r²SCAN+rVV10//rev-vdW-DF2 run on chain-C6 adsorbed on Si-terminated PtSi(011) (axes b < a < c), chain-C6: a chain of bare carbon atoms (remark: the same calculation in rev-vdW-DF2 missed its lab check) finished: reaction energy of formation from gaseous CH4 and gaseous H2 = 13.01 eV
HSE06 hybrid DFT run on Ti adatom on the Se side of free-standing monolayer Janus 2H-MoSSe (remark: the same atoms are lower as another defect; such sites, shapes and spins missed their lab check) finished: total magnetic moment (spin only) in charge state -1 = 5 μ_B, shortest Ti–Se interatomic distance at charge -1 = 2.45 Å, Ti height above the top atomic layer in charge state -1 = 1.53 Å, Bader charge on Ti (q = -1) = 0.94 e
DFT (PBEsol) run on β-Si3N4(0001) with 6.0 OH and 6.0 NH per nm², band of the bend of NH bonded to two Si (mixed with the torsion of OH bonded to Si; bend of OH bonded to Si; the lower in wavenumber of 2 such; 9 modes per cell), 1.5 nm² cell (remark: such values missed their lab check in r2SCAN+rVV10) finished: intensity-weighted mean harmonic frequency = 850 cm^-1
HISS run on vacant O site in low-density amorphous InGaZnO4 (mass density 5.24 g/cm³), 168-atom cell, configuration 6 (remark: a learned potential made the glass; not checked against measurements; corrected for the glass's own relaxation) finished: macroscopic migration barrier, highest saddle on the easiest long-range path minus deepest-site energy, q = +2 = 2.08 eV
harmonic transition-state theory on RPBE//rev-vdW-DF2 run on TaN(10-11) surface reaction Ta(NH2)Br4* → Ta(NH2)Br3* + Br* (ε phase, N-terminated slab) (remark: no saddle, as the path falls straight to the products; a reactant or product has no intact minimum) finished: log10 of the reverse reaction rate per site in s⁻¹ at unit coverages and 300 °C = -2.7
HISS run on an O vacancy near the interface of amorphous HfO2 on amorphous InGaZnO4, 0.0 Å into the amorphous HfO2 from interface 1, at a site bonded to 2 Hf + 1 In + 1 Zn, Fermi level at the VBM of amorphous InGaZnO4, against O2 molecules (remark: one site in one model; includes a wider rearrangement of the stack; not converged with the cell's size; a lower structure may be missing; not checked against measurements) finished: defect formation energy in charge state +2 = -4.73 eV
ωB97X-D3(BJ) run on gaseous IrF(CO)3, name: tricarbonylfluoroiridium finished: Ir partial atomic charge (Hirshfeld) = 0.08 e, F partial atomic charge (Hirshfeld) = -0.33 e, lowest net charge of one carbonyl ligand from Hirshfeld population analysis = -0.02 e, highest net charge on an individual carbonyl ligand from Hirshfeld population analysis = 0.14 e
r2SCAN meta-GGA run on polar orthorhombic (Pca21) ZrO2 with Mg on 3.12% of the cation sites and compensating vacancies on 1.56% of the O sites, ε_biax = +2%, (111) film, one Zr31MgO63 SQS, monodomain, axes: 1 long, 3 along P (P = 0 in fluorite) (remark: not checked against measurements) finished: second-order elastic constant C44 = 70 GPa, second-order elastic constant C55 = 49 GPa, second-order elastic constant C66 = 88 GPa
B2GP-PLYP-D3(BJ)//ωB97X-D3(BJ) run on gas-phase dissociative ionization e⁻ + BMe2(OiPr) → BMe(OiPr) + CH3⁺ + 2 e⁻ (remark: not checked against measurements) finished: 0 K thermochemical threshold energy = 14.02 eV
HSE06 + Boltzmann transport with a constant mean free path run on Li3Pd (Fm-3m), geometry optimized at the r²SCAN level (remark: not checked against measurements) finished: [ρ(B) − ρ(0)]/ρ(0) (orbital, B ⊥ J, mean of three axes, Bλ = 100 T nm) = 1.5 %, [ρ(B) − ρ(0)]/ρ(0) (orbital, B ⊥ J, mean of three axes, Bλ = 1000 T nm) = 23 %, longitudinal orbital magnetoresistance Δρ/ρ at Bℓ = 100 T nm, averaged over three axes = 0.33 %, longitudinal orbital magnetoresistance Δρ/ρ at Bℓ = 1000 T nm, averaged over three axes = 4.6 %
r²SCAN+rVV10 run on Si(100)-(2×1), with one OH and one H on each dimer, and every OH on the same side of the row, reaction O-H* + BCl3 → O-BCl2* + HCl (first ligand exchange), 1.18 nm² cell finished: vibrational zero-point contribution to the energy barrier from the adsorbed state = -0.09 eV, ΔZPE (separated reactants → transition state) = -0.04 eV, zero-point energy correction to the adsorption energy before reaction = 0.05 eV, zero-point energy correction to the reaction energy (separated reactants to separated products) = -0.08 eV
DFT-LDA run on polar orthorhombic (Pca21) HfO2 with Zr on 25% of the cation sites, stress-free, one quasi-random Hf24Zr8O64 cell (remark: not checked against measurements) finished: mean high-frequency relative permittivity = 5.25
a mean-field microkinetic model on RPBE//rev-vdW-DF2 (worse than guessing on published processes) run on thermal ALD of NbSi2 on Si-terminated NbSi2(10-12) from NbH3Cp2, then SiH4, doses: 10 Pa for 2 s then 100 Pa for 10 s, with 5 s purges (remark: this model missed its lab check; the model has no sink for the precursor's carbon, so any that stays limits growth; saturation is unsure, as dense layers rebuild the surface; no growth of NbSi2; that may be false, as this functional puts deposition too far uphill) finished: net Nb GPC at 400 °C = 0.00 atoms/nm², net Si GPC at 400 °C = 0.00 atoms/nm²
rev-vdW-DF2 run on SiI2N(CH3)2(ads) → N(CH3)2(ads) + SiI2(ads) on Si-terminated t-MoSi2(112) (remark: not checked against measurements; a pose with a barely broken bond is lower) finished: Δ_rE for separately adsorbed species = 0.08 eV
r2SCAN meta-GGA run on the CsCl-type NiAl(110) / 3 atomic planes of Ta-terminated rock-salt TaN(111) / CsCl-type NiAl(110) junction, listed from the bottom up, matched at 8:11:8 surface cells, strained by up to 2.4%, each crystal's close-packed rows turned from the last one's by 8° then 8° (remark: an idealized interface) finished: vertical distance between the facing atomic planes of TaN and the NiAl above it = 2.28 Å, minimum N–Al separation across the TaN/upper NiAl interface = 3.55 Å, minimum N–Ni separation across the TaN/upper NiAl interface = 3.48 Å, minimum Ta–Al separation across the TaN/upper NiAl interface = 2.65 Å, minimum Ta–Ni separation across the TaN/upper NiAl interface = 2.45 Å
r2SCAN meta-GGA run on amorphous In2O3, In atom (bonded to 5 O; 2.37 Å from the defect) at an O vacancy holding one H (charge +1; as H on metal; the missing O was bonded to 3 In; nearest metals In at 1.6 Å, In at 2.2 Å, In at 2.4 Å, In at 3.1 Å and In at 3.8 Å) (remark: not checked against measurements; a learned potential made the glass; includes a lasting rearrangement of the glass; without the cell's charged background, about 0.2 eV higher per unit of positive charge; with the core hole its sign may differ) finished: initial-state ΔBE(In 1s) vs. the In mean in the defect-free film = -0.20 eV, ΔE_B(In 1s, initial state) with respect to the same site in the defect-free cell = 0.04 eV
rev-vdW-DF2 run on CH3C(O)CHC(CH2)O* → CH2C(O)CHC(CH2)O* + H* on Rh(111) (remark: this method missed its lab check) finished: intrinsic activation energy of the surface step, from the adsorbed reactant = 0.26 eV
ωB97X-D3(BJ) run on reaction of InF3 with SiH4 to form In(SiH3)F2 and HF in the gas phase finished: entropy of activation at 298 K with respect to the free reactants (singlet channel, 1 bar standard state) = -122.9 J/(mol K), ΔZPE‡ (singlet, relative to separated reactants) = -3.7 kJ/mol
B3LYP-D4/C-PCM with 12 explicit outer waters run on aqueous species VO2(H2PO4)(OH)⁻, tetrahedral, singlet, ligand bound by 1 phosphoryl O, protonated at phosphoryl O ×2; ligand, in any protonation state: phosphate finished: average V–O(phosphoryl) bond length = 1.851 Å, mean V–O(oxido) bond length = 1.632 Å, average V–OH bond length = 1.781 Å, number of hydrogen bonds accepted from the solute by outer-shell water molecules = 3, number of hydrogen bonds accepted from outer-sphere water molecules = 10
ωB97M-V/SMD//B3LYP-D4 with no outer waters run on the aqueous conversion of [In(NH3)2(H2O)4]³⁺ (octahedral, singlet) to [In(NH3)2(H2O)5]³⁺ (pentagonal bipyramidal, singlet), balanced by liquid water (remark: not checked against measurements) finished: change in standard Gibbs free energy at 25 °C = 9.5 kJ/mol
RPBE//r²SCAN+rVV10 run on OH-terminated SiO2(101) (α-cristobalite, single silanols, 4.9 OH nm⁻²), etch step (*O)3SiF + NH3(g) → (*O)2SiF(NH2) + *OH (NH3 breaking the Si-O back bond), cell area 1.63 nm² (remark: not checked against measurements) finished: reactant adsorption energy (negative if bound) = -0.47 eV, reaction energy from separated reactants to product = 0.72 eV, reaction energy E_rxn of product formation at the best site located, referenced to infinitely separated reactants = 0.69 eV
r²SCAN+rVV10 run on bare Mo(110) surface, Mo(CO)6 adsorbed on a full inhibitor layer of pivalic acid (bound by tBuCOOH → C5H9O* + O* + ½ H2; 2.6 per nm²), less one molecule per cell,, surface cell area 1.54 nm² finished: nearest-neighbour distance from the molecule's O to surface Mo = 2.22 Å, vertical distance of the precursor's Mo above the undisturbed layer's highest heavy atom = 1.3 Å, Bader charge of the adsorbate = -0.15 e
PBEsol + Boltzmann transport run on W(110) (bcc) + 4.4 at./nm² Cl (random deposition + anneal), ensemble average over 2 supercells, each 114 Å² in surface area (remark: the same calculation in r2SCAN missed its lab check) finished: fraction of drift momentum lost in surface scattering, 1 - p (0 if specular) = 0.466, resistivity increase due to surface scattering times film thickness, per surface, for thick films, averaged over the direction of current flow = 6.26 μΩ cm nm, one surface's contribution to (ρ − ρ_0)d in a thick film with current along [001] = 6.76 μΩ cm nm, one surface's contribution to (ρ − ρ_0)d in a thick film with current along [1-10] = 5.76 μΩ cm nm
r²SCAN+rVV10 run on initially adsorbate-free β-Ga2O3(010) surface in a rearranged configuration, carrying adsorbed H at 10.2/nm², removal of one surface atom as H2O(g), 1.37 nm² supercell (remark: not checked against measurements; a rebuilt layer, which a real surface needn't reach; an upper bound) finished: removal energy of the most easily removed site found, with surface species providing any ligands = 2.01 eV
HSE06 hybrid DFT run on O-deficient site (V_O) with added N close to the a-HfO2/a-In3GaZn2O8 interface, 6.4 Å from interface 1 on the amorphous In3GaZn2O8 side (remark: one site in one model; a metastable level; the glass itself may hold the carrier; includes a wider rearrangement of the stack; this method missed its lab check) finished: (+1/0) charge transition level above the VBM of amorphous In3GaZn2O8 = 1.46 eV
r2SCAN meta-GGA run on interstitial H in amorphous In-Ga oxide (In:Ga = 2:1), charge -1, with H bonded to In at 1.74 Å, and 2.53 Å from the nearest O (remark: a learned potential made the glass; this method's wavenumbers just missed their lab check) finished: highest hydrogen mode frequency, harmonic = 1733 cm^-1, Q_B(H) = -0.38 e
optB88-vdW//r²SCAN+rVV10 run on bare Ru(0001) surface, reaction Hf(NMe2)4 → Hf(NMe2)3* + NMe2* (Hf(NMe2)4 = tetrakis(dimethylamido)hafnium) at a full inhibitor layer of hexamethyldisilazane (bound by SiMe3(NHSiMe3) → Si2C6H18N* + ½ H2; 1.9 per nm²), surface cell area 1.57 nm² (remark: not checked against measurements; the inhibitors move aside, over an unknown barrier) finished: ΔE, separated reactants → adsorbed products = 0.05 eV
r²SCAN+rVV10 run on polar orthorhombic (Pca21) Hf0.5Zr0.5O2 with Sc on 6.25% of the cation sites and compensating vacancies on 1.56% of the O sites, (111) film, 0% biaxial strain, one Hf15Zr15Sc2O63 SQS (remark: not checked against measurements) finished: lattice parameter a = 5.237 Å, lattice constant b = 5.037 Å, c-axis lattice parameter = 5.082 Å
r²SCAN+rVV10 run on polar orthorhombic (Pca21) ZrO2 with Ba on 6.25% of the cation sites and compensating vacancies on 3.12% of the O sites, at zero stress, single quasirandom Zr30Ba2O62 supercell without domain walls, tensor axes: 1 long axis, 3 along P (P = 0 in fluorite) (remark: not checked against measurements) finished: piezoelectric coefficient e33 = -1.72 C/m², piezoelectric coefficient e31 = -1.61 C/m², piezoelectric coefficient e32 = -2.31 C/m², piezoelectric coefficient e15 = -0.34 C/m², piezoelectric coefficient e24 = 0.52 C/m²
LAK on r²SCAN geometries run on amorphous indium gallium zinc oxide with an atomic ratio of In:Ga:Zn = 1:1:4, O atom (bonded to 1 In, 1 Ga and 1 Zn; 3.66 Å from the defect) at an O vacancy holding two H (charge +2; as one H on metal and a hydroxyl; the missing O was bonded to 2 Ga and 1 Zn; nearest metals Ga at 1.8 Å, Zn at 1.9 Å, Ga at 2.0 Å, Ga at 3.2 Å and Ga at 3.4 Å) (remark: such values missed their lab check; a learned potential made the glass) finished: ¹⁷O NMR quadrupolar coupling parameter C_Q = -4.16 MHz
ωB97M-V without VV10//ωB97X-D3(BJ) run on gaseous CoO2, name: cobalt dioxide (remark: not checked against measurements; a ground state's spin is unsure; spin-contaminated) finished: electronic contribution to the mean static polarizability = 5.32 Å^3
DFT (PBEsol) run on polar orthorhombic (Pca21) Hf0.5Zr0.5O2 with Al on 6.25% of the cation sites and compensating vacancies on 1.56% of the O sites, film constrained in plane to the (001) net of the polar phase, biaxially strained by 0%, own lowest-energy orientation, alloy modeled by one Hf15Zr15Al2O63 SQS (remark: not checked against measurements) finished: energy above the polar Pca2_1 film = 0.0 meV per formula unit